metal-ferroelectric-metal stack of (001)-oriented P4mm BaTiO3 and Fe(001) electrodes at zero bias, 16 cation planes thick, ending in TiO2 below and BaO above, bcc Fe strained to fit the film, abrupt single-domain model, polarized away from the top interface, planes counted from the interface that the polarization points away from by r2SCAN+rVV10 (remark: not checked against measurements) => out-of-plane polar offset Δz(cation–anion) at cation plane 13 0.10 Å, out-of-plane polar offset Δz(cation–anion) at cation plane 14 0.11 Å, out-of-plane polar offset Δz(cation–anion) at cation plane 15 0.10 Å, out-of-plane polar offset Δz(cation–anion) at cation plane 16 0.05 Å